First-principles data

crystal, space group, case, functional, remark, extrinsic diffusion activation energy (fixed vacancy concentration) [eV]
cubic CoSi2 (cobalt disilicide), Fm-3m, "vacancy-mediated migration of Ag, occupying the Si lattice site, associated with a missing Si atom", optB86b-vdW on r²SCAN geometries, the same calculation in r2SCAN missed its lab check; a structure wasn't relaxed in its final electronic state; an upper bound, 0.69
ZrN, Fm-3m, "Zn migration by the vacancy mechanism, on N's site, paired with a vacancy of N", RPBE on r²SCAN geometries, the same calculation in r2SCAN missed its lab check, 2.70
orthorhombic TiSi2 (titanium disilicide), Fddd, "vacancy-mediated migration of Ni, substituting for Ti, as a complex with a vacant Ti site, axes ordered a < b < c", RPBE on r²SCAN geometries, "the same calculation in r2SCAN missed its lab check; an upper bound; may be too low, as another hop didn't converge", 3.40
cubic NiAl (nickel monoaluminide), Pm-3m, "vacancy-mediated migration of Na, occupying the Ni lattice site, associated with a missing Ni atom", optB86b-vdW on r²SCAN geometries, the same calculation in r2SCAN missed its lab check; an upper bound, 2.46
orthorhombic NiSi (nickel monosilicide), Pnma, "vacancy-mediated migration of Sn, Si-substitutional, in a pair with V_Si, axes chosen so that c > a > b", optB86b-vdW on r²SCAN geometries, the same calculation in r2SCAN missed its lab check; an upper bound, 1.17
hexagonal Ti5Si3 (pentatitanium trisilicide), P63/mcm, "vacancy-mediated migration of Ni, occupying the Ti lattice site, associated with a missing Ti atom", r²SCAN, this method missed its lab check; a lower electronic state may exist, 2.43
TaSi2, P6222, "Au migration by the vacancy mechanism, on Ta's site, paired with a vacancy of Ta", optB86b-vdW on r²SCAN geometries, the same calculation in r2SCAN missed its lab check; an upper bound, 4.90
tetragonal titanium aluminum nitride (TiAlN2), I41/amd, "vacancy-mediated migration of Cu, alloy with ordered site occupancy, diffusing atom at a N lattice site, forming a pair with a missing N atom", optB86b-vdW on r²SCAN geometries, the same calculation in r2SCAN missed its lab check, 2.65
hexagonal MoC (molybdenum monocarbide), P-6m2, "vacancy-mediated migration of Cu, occupying the C lattice site, associated with a missing C atom", optB86b-vdW on r²SCAN geometries, the same calculation in r2SCAN missed its lab check, 1.56
tetragonal WSi2 (tungsten disilicide), I4/mmm, "vacancy-mediated migration of Au, occupying the Si lattice site, associated with a missing Si atom", RPBE on r²SCAN geometries, the same calculation in r2SCAN missed its lab check; may not be converged with the cell's size, 0.78